Relaxed structures from a DFT study of atomic H adsorbed on Al/Co-terminated CoAl(110) precovered with 7.7 CH3 per nm²

They can include metastable forms and reference structures, such as a clean host or a free molecule. Learned potentials proposed many of the starting structures, and made any amorphous part.

A slab (Al32C7Co32H22), relaxed in rev-vdW-DF2 with the first 32 atoms held:
93
Lattice="9.8332 0 0 -3.2777 9.2708 0 0 0 22.5" pbc="T T F"
Al 0 0 6
Co 2.458 0 6
Al 4.917 0 6
Co 7.375 0 6
Co -0.819 2.318 6
Al 1.639 2.318 6
Co 4.097 2.318 6
Al 6.555 2.318 6
Al -1.639 4.635 6
Co 0.819 4.635 6
Al 3.278 4.635 6
Co 5.736 4.635 6
Co -2.458 6.953 6
Al 0 6.953 6
Co 2.458 6.953 6
Al 4.917 6.953 6
Co 0.819 1.159 8.007
Al 3.278 1.159 8.007
Co 5.736 1.159 8.007
Al 8.194 1.159 8.007
Al 0 3.477 8.007
Co 2.458 3.477 8.007
Al 4.917 3.477 8.007
Co 7.375 3.477 8.007
Co -0.819 5.794 8.007
Al 1.639 5.794 8.007
Co 4.097 5.794 8.007
Al 6.555 5.794 8.007
Al -1.639 8.112 8.007
Co 0.819 8.112 8.007
Al 3.278 8.112 8.007
Co 5.736 8.112 8.007
Co 2.451 0.002 9.984
Al 1.64 2.315 9.991
Co 4.12 2.305 9.996
Al 6.565 2.318 10.021
Co 9.001 2.329 10.006
Al -1.637 4.633 10.036
Co 0.82 4.634 10.003
Al 3.271 4.623 10.042
Co 5.711 4.651 10.006
Al 0.005 6.95 10.032
Al 4.92 6.947 10.039
Co 7.375 6.948 10.01
Co 2.451 6.952 10.005
Al -3.266 9.269 10.047
Al 1.651 9.262 10.014
Co 4.131 9.254 9.987
Al 3.366 1.077 12.02
Co 5.809 1.131 11.995
Al 8.226 1.133 12.044
Co 0.902 1.204 11.967
Co 2.472 3.33 11.98
Co 7.368 3.445 11.994
Al 6.618 5.725 12.02
Al -1.583 8.113 12.036
Co 0.853 8.103 11.978
Al 3.296 8.132 11.996
Al -0.011 3.498 12.054
Al 4.939 3.451 12.053
Co -0.768 5.784 12.056
Al 1.665 5.773 12.076
Co 4.048 5.756 12.073
Co 5.82 8.112 12.147
H 5.229 6.667 12.822
C 1.244 2.629 13.64
C 6.544 3.94 13.846
C 0.151 8.751 13.834
C 6.328 0.777 13.947
H 1.164 1.553 13.946
H 2.242 2.966 14.014
C 3.212 5.742 13.987
C -0.701 5.728 14.089
H 3.487 0.527 14.207
H 5.578 3.536 14.22
C 5.936 8.461 14.16
H 0.5 3.168 14.26
H 6.573 4.969 14.255
H 2.151 5.574 14.272
H -0.799 8.372 14.254
H 2.978 9.022 14.348
H 7.268 1.184 14.356
H 5.514 1.351 14.42
H 7.32 3.372 14.382
H 0.959 8.218 14.363
H 9.355 0.224 14.506
H -0.813 4.719 14.512
H 3.749 4.927 14.496
H 0.207 6.168 14.524
H -1.545 6.315 14.493
H 3.482 6.69 14.481
H 6.778 7.878 14.572
H 5.022 8.077 14.639

A slab (Al32C7Co32H22), relaxed in rev-vdW-DF2 with the first 32 atoms held:
93
Lattice="9.8332 0 0 -3.2777 9.2708 0 0 0 22.5" pbc="T T F"
Al 0 0 6
Co 2.458 0 6
Al 4.917 0 6
Co 7.375 0 6
Co -0.819 2.318 6
Al 1.639 2.318 6
Co 4.097 2.318 6
Al 6.555 2.318 6
Al -1.639 4.635 6
Co 0.819 4.635 6
Al 3.278 4.635 6
Co 5.736 4.635 6
Co -2.458 6.953 6
Al 0 6.953 6
Co 2.458 6.953 6
Al 4.917 6.953 6
Co 0.819 1.159 8.007
Al 3.278 1.159 8.007
Co 5.736 1.159 8.007
Al 8.194 1.159 8.007
Al 0 3.477 8.007
Co 2.458 3.477 8.007
Al 4.917 3.477 8.007
Co 7.375 3.477 8.007
Co -0.819 5.794 8.007
Al 1.639 5.794 8.007
Co 4.097 5.794 8.007
Al 6.555 5.794 8.007
Al -1.639 8.112 8.007
Co 0.819 8.112 8.007
Al 3.278 8.112 8.007
Co 5.736 8.112 8.007
Co 7.347 0.018 9.984
Al 9.82 0.014 10.014
Co -0.814 2.313 10.003
Al 1.642 2.321 10.027
Co 4.089 2.319 9.995
Co 0.831 4.641 9.989
Al 3.294 4.631 10.043
Co 5.751 4.642 10.028
Al -0.002 6.948 9.984
Co 2.479 6.928 9.999
Al 4.917 6.961 10.03
Co 7.353 6.959 10.002
Co -0.817 9.265 9.978
Al 1.625 9.265 10.031
Al 6.554 2.321 10.07
Al -1.627 4.644 10.051
Co 0.729 8.056 11.941
Al 3.233 1.134 12.04
Co 0.809 1.174 11.981
Al 0.024 3.497 12.027
Co 2.468 3.476 12.036
Al 4.941 3.462 12.023
Al 1.672 5.752 12.036
Co -0.793 5.91 11.987
Al 3.247 8.145 12.001
Al -1.711 8.174 12.005
Co 5.705 8.17 11.979
Co 5.647 1.122 12.083
Al 8.148 1.151 12.062
Co 7.462 3.503 12.086
Co 4.148 5.833 12.062
Al 6.57 5.797 12.093
H 3.17 6.499 13.049
C 0.464 6.674 13.597
C 1.54 0.62 13.847
C 5.098 5.481 13.915
H 0.538 7.771 13.851
C 5.132 8.733 13.878
C 2.215 3.711 14.045
H -0.524 6.346 14.003
C 5.482 1.02 14.11
C 7.78 3.528 14.107
H 2.519 0.952 14.246
H 6.177 5.604 14.172
H 1.219 6.176 14.235
H -1.843 8.855 14.232
H 8.477 0.491 14.286
H 4.854 4.484 14.324
H 4.185 8.339 14.287
H 0.785 1.221 14.383
H 2.551 4.679 14.445
H 5.952 8.184 14.367
H 5.175 0.04 14.507
H 4.758 1.755 14.508
H 8.454 2.744 14.497
H 2.89 2.955 14.483
H 1.216 3.512 14.471
H 8.166 4.481 14.499
H 4.596 6.224 14.546
H 6.45 1.272 14.563
H 6.798 3.349 14.568

A slab (Al32C7Co32H22), relaxed in rev-vdW-DF2 with the first 32 atoms held:
93
Lattice="9.8332 0 0 -3.2777 9.2708 0 0 0 22.5" pbc="T T F"
Al 0 0 6
Co 2.458 0 6
Al 4.917 0 6
Co 7.375 0 6
Co -0.819 2.318 6
Al 1.639 2.318 6
Co 4.097 2.318 6
Al 6.555 2.318 6
Al -1.639 4.635 6
Co 0.819 4.635 6
Al 3.278 4.635 6
Co 5.736 4.635 6
Co -2.458 6.953 6
Al 0 6.953 6
Co 2.458 6.953 6
Al 4.917 6.953 6
Co 0.819 1.159 8.007
Al 3.278 1.159 8.007
Co 5.736 1.159 8.007
Al 8.194 1.159 8.007
Al 0 3.477 8.007
Co 2.458 3.477 8.007
Al 4.917 3.477 8.007
Co 7.375 3.477 8.007
Co -0.819 5.794 8.007
Al 1.639 5.794 8.007
Co 4.097 5.794 8.007
Al 6.555 5.794 8.007
Al -1.639 8.112 8.007
Co 0.819 8.112 8.007
Al 3.278 8.112 8.007
Co 5.736 8.112 8.007
Al 4.913 -0.001 10.024
Co 7.382 0.006 9.983
Al 1.64 2.299 10.039
Co 4.105 2.314 10.001
Al 6.549 2.327 10.033
Co 8.995 2.317 10.007
Al -1.622 4.622 10.029
Co 0.852 4.613 9.996
Co 5.719 4.665 10.014
Co -2.438 6.935 9.999
Al 0.019 6.936 10.025
Co 2.455 6.959 10.002
Al 4.925 6.965 10.027
Co -0.831 9.268 9.986
Al 6.555 9.26 9.989
Al 3.29 4.635 10.067
Co 0.784 1.04 11.967
Al 3.286 1.107 12.034
Co 5.749 1.135 12.036
Al 0.032 3.439 12.035
Al 4.944 3.478 12.046
Co 7.381 3.471 11.995
Co -0.732 5.721 12.037
Al 6.645 5.756 12.031
Al -1.536 8.04 12.027
Co 0.838 8.085 11.979
Al 3.283 8.147 11.993
Co 5.846 8.147 12.022
Al 8.153 1.15 12.052
Co 2.479 3.373 12.086
Al 1.698 5.76 12.063
Co 4.117 5.863 12.091
H 5.317 6.782 12.855
C 9.444 0.285 13.661
H 0.584 0.851 13.831
C 6.555 4.042 13.83
C 0.014 8.544 13.835
C -0.479 5.423 14.041
C 3.382 6.161 14.005
C 5.94 0.958 14.058
C 2.419 3.148 14.109
H 3.32 0.299 14.248
H 8.693 0.859 14.239
H 5.607 3.625 14.23
H 6.567 5.081 14.219
H -0.937 8.12 14.225
H 6.297 8.613 14.222
H 2.366 5.883 14.337
H 7.358 3.512 14.365
H -0.493 4.386 14.417
H 3.552 7.179 14.399
H 0.809 7.984 14.354
H 5.053 1.463 14.479
H 6.811 1.471 14.489
H 2.16 2.144 14.481
H 1.675 3.832 14.548
H -1.35 5.921 14.498
H 0.411 5.899 14.479
H 2.656 9.207 14.468
H 3.392 3.414 14.555
H 4.057 5.483 14.551

A slab (Al32C7Co32H22), relaxed in rev-vdW-DF2 with the first 32 atoms held:
93
Lattice="9.8332 0 0 -3.2777 9.2708 0 0 0 22.5" pbc="T T F"
Al 0 0 6
Co 2.458 0 6
Al 4.917 0 6
Co 7.375 0 6
Co -0.819 2.318 6
Al 1.639 2.318 6
Co 4.097 2.318 6
Al 6.555 2.318 6
Al -1.639 4.635 6
Co 0.819 4.635 6
Al 3.278 4.635 6
Co 5.736 4.635 6
Co -2.458 6.953 6
Al 0 6.953 6
Co 2.458 6.953 6
Al 4.917 6.953 6
Co 0.819 1.159 8.007
Al 3.278 1.159 8.007
Co 5.736 1.159 8.007
Al 8.194 1.159 8.007
Al 0 3.477 8.007
Co 2.458 3.477 8.007
Al 4.917 3.477 8.007
Co 7.375 3.477 8.007
Co -0.819 5.794 8.007
Al 1.639 5.794 8.007
Co 4.097 5.794 8.007
Al 6.555 5.794 8.007
Al -1.639 8.112 8.007
Co 0.819 8.112 8.007
Al 3.278 8.112 8.007
Co 5.736 8.112 8.007
Al 4.921 0.007 10.018
Co -0.794 2.298 9.99
Al 1.643 2.319 10.026
Co 4.089 2.332 9.972
Al 6.571 2.316 10.019
Al -1.633 4.635 10.04
Co 0.805 4.647 9.984
Al 3.273 4.638 9.975
Co 5.757 4.635 10.006
Co 7.354 6.949 10.024
Al -0.006 6.961 10.037
Co 2.453 6.95 9.985
Co -0.812 9.265 9.991
Co 4.099 9.265 10.036
Al 4.905 6.939 10.052
Al -3.274 9.261 10.075
Co 2.506 3.537 11.946
Al 3.293 1.198 12.005
Co 5.73 1.199 11.978
Al 4.971 3.438 11.999
Al 0.012 3.471 12.022
Co 7.412 3.455 11.999
Co 4.016 5.673 11.966
Co -0.816 5.809 12.049
Al 1.588 5.823 12.022
Al -1.621 8.114 12.024
Al 3.22 8.073 12.047
Co 0.855 8.171 12.002
Co 0.897 1.176 12.078
Al 8.242 1.191 12.05
Al 6.549 5.797 12.106
Co 5.645 8.052 12.133
H 4.832 8.912 13.137
C 2.859 4.877 13.604
C 5.032 1.905 13.818
H 2.729 3.761 13.798
C 8.041 2.884 13.883
C 1.69 8.039 13.9
C 6.024 7.138 13.977
C 1.026 1.19 14.117
H 3.826 5.132 14.087
C -0.769 5.902 14.078
H 4.071 1.548 14.236
H 5.106 2.95 14.192
H 2.088 5.348 14.239
H 6.448 6.131 14.202
H 2.713 8.313 14.245
H 5.835 1.363 14.345
H 7.99 1.844 14.267
H -0.849 3.28 14.297
H 7.225 3.424 14.391
H 1.47 7.086 14.395
H 1.043 8.797 14.366
H 1.838 0.548 14.503
H 0.092 0.796 14.545
H 1.195 2.191 14.543
H -1.616 5.366 14.524
H 0.135 5.416 14.489
H -0.774 6.926 14.483
H 5.057 7.13 14.499
H 6.705 7.829 14.498

A slab (Al32C7Co32H22), relaxed in rev-vdW-DF2 with the first 32 atoms held:
93
Lattice="9.8332 0 0 -3.2777 9.2708 0 0 0 22.5" pbc="T T F"
Al 0 0 6
Co 2.458 0 6
Al 4.917 0 6
Co 7.375 0 6
Co -0.819 2.318 6
Al 1.639 2.318 6
Co 4.097 2.318 6
Al 6.555 2.318 6
Al -1.639 4.635 6
Co 0.819 4.635 6
Al 3.278 4.635 6
Co 5.736 4.635 6
Co -2.458 6.953 6
Al 0 6.953 6
Co 2.458 6.953 6
Al 4.917 6.953 6
Co 0.819 1.159 8.007
Al 3.278 1.159 8.007
Co 5.736 1.159 8.007
Al 8.194 1.159 8.007
Al 0 3.477 8.007
Co 2.458 3.477 8.007
Al 4.917 3.477 8.007
Co 7.375 3.477 8.007
Co -0.819 5.794 8.007
Al 1.639 5.794 8.007
Co 4.097 5.794 8.007
Al 6.555 5.794 8.007
Al -1.639 8.112 8.007
Co 0.819 8.112 8.007
Al 3.278 8.112 8.007
Co 5.736 8.112 8.007
Co 2.451 0.001 9.984
Al 1.641 2.315 9.991
Co 4.121 2.305 9.997
Al 6.565 2.317 10.021
Co 9.002 2.329 10.006
Al -1.638 4.632 10.036
Co 0.82 4.633 10.003
Al 3.271 4.623 10.042
Co 5.711 4.651 10.007
Al 0.004 6.948 10.032
Al 4.92 6.947 10.039
Co 7.375 6.948 10.01
Co 2.451 6.951 10.006
Al -3.266 9.268 10.047
Al 1.651 9.261 10.014
Co 4.131 9.254 9.987
Al 3.366 1.077 12.017
Co 5.807 1.124 11.995
Al 8.228 1.131 12.042
Co 0.903 1.204 11.968
Co 2.474 3.329 11.98
Co 7.366 3.44 11.995
Al 6.619 5.725 12.017
Al -1.581 8.111 12.04
Co 0.851 8.099 11.977
Al 3.296 8.132 11.998
Al 4.942 3.45 12.056
Al -0.011 3.496 12.055
Co -0.771 5.779 12.056
Al 1.665 5.772 12.076
Co 4.049 5.754 12.072
Co 5.82 8.111 12.148
H 5.231 6.665 12.822
C 1.244 2.628 13.64
C 6.531 3.91 13.849
C 0.138 8.728 13.834
C 6.312 0.748 13.945
H 1.165 1.553 13.948
H 2.244 2.966 14.012
C 3.205 5.744 13.982
C -0.716 5.709 14.088
H 3.475 0.503 14.209
H 5.563 3.508 14.222
C 5.931 8.46 14.161
H 0.502 3.168 14.26
H 6.564 4.937 14.259
H 2.143 5.577 14.266
H -0.814 8.349 14.255
H 2.968 8.991 14.344
H 7.25 1.159 14.357
H 5.493 1.313 14.417
H 7.302 3.333 14.383
H 0.942 8.189 14.362
H 9.349 0.223 14.508
H -0.831 4.699 14.508
H 3.74 4.929 14.493
H 0.192 6.146 14.527
H -1.561 6.295 14.493
H 3.475 6.691 14.478
H 6.773 7.877 14.574
H 5.017 8.074 14.639

A slab (Al32C7Co32H21), relaxed in rev-vdW-DF2 with the first 32 atoms held:
92
Lattice="9.8332 0 0 -3.2777 9.2708 0 0 0 22.5" pbc="T T F"
Al 0 0 6
Co 2.458 0 6
Al 4.917 0 6
Co 7.375 0 6
Co -0.819 2.318 6
Al 1.639 2.318 6
Co 4.097 2.318 6
Al 6.555 2.318 6
Al -1.639 4.635 6
Co 0.819 4.635 6
Al 3.278 4.635 6
Co 5.736 4.635 6
Co -2.458 6.953 6
Al 0 6.953 6
Co 2.458 6.953 6
Al 4.917 6.953 6
Co 0.819 1.159 8.007
Al 3.278 1.159 8.007
Co 5.736 1.159 8.007
Al 8.194 1.159 8.007
Al 0 3.477 8.007
Co 2.458 3.477 8.007
Al 4.917 3.477 8.007
Co 7.375 3.477 8.007
Co -0.819 5.794 8.007
Al 1.639 5.794 8.007
Co 4.097 5.794 8.007
Al 6.555 5.794 8.007
Al -1.639 8.112 8.007
Co 0.819 8.112 8.007
Al 3.278 8.112 8.007
Co 5.736 8.112 8.007
Al 0.008 0.004 10.037
Co 2.458 0.009 9.983
Al 1.636 2.318 9.989
Co 4.113 2.303 9.995
Al 6.563 2.327 10.028
Co 8.991 2.332 10.003
Co 0.818 4.631 9.99
Al 3.265 4.622 10.046
Co 5.713 4.647 9.995
Al 8.187 4.649 10.032
Co -2.454 6.942 10.003
Co 2.454 6.946 10.007
Al 0.01 6.96 10.029
Al 1.662 9.269 10.025
Co 4.126 9.261 9.991
Al 4.92 6.947 10.07
Al 3.352 1.097 12.027
Co 0.888 1.21 11.966
Co 5.817 1.185 12.003
Co 2.417 3.353 11.986
Al -0.028 3.501 12.018
Al 4.898 3.475 12.029
Co 7.376 3.527 12.006
Co -0.774 5.84 12.007
Al -1.613 8.134 12.007
Co 0.871 8.146 11.995
Al 3.327 8.102 12.021
Al 8.206 1.145 12.065
Co 4.022 5.74 12.09
Al 1.614 5.764 12.07
Al 6.533 5.779 12.073
Co 5.811 8.136 12.086
C 1.223 2.587 13.614
H 1.109 1.479 13.837
C 6.545 0.947 13.912
C 6.931 4.134 13.921
C -0.034 5.717 13.926
C 0.301 8.901 13.864
H 2.194 2.869 14.08
C 3.898 5.587 14.119
C 5.92 8.257 14.119
H 3.689 0.674 14.231
H 0.449 3.074 14.236
H 7.527 1.295 14.293
H 7.041 5.168 14.307
H 1.013 5.847 14.28
H -0.66 8.56 14.289
H 3.142 9.211 14.344
H 5.813 1.614 14.394
H 7.754 3.576 14.398
H 5.988 3.762 14.354
H -0.378 4.792 14.41
H -0.579 6.548 14.396
H 1.109 8.353 14.377
H 3.556 4.613 14.502
H 3.209 6.346 14.53
H 6.648 7.529 14.522
H 6.219 9.24 14.512
H 4.882 5.794 14.561
H 4.949 8 14.562
